* gaseous ZrH3Cl⁺, doublet, rearranged, cation of: chlorotrihydridozirconium: ωB97X-D3(BJ) shortest Zr-H distance 1.796 Å, Zr-Cl distance 2.251 Å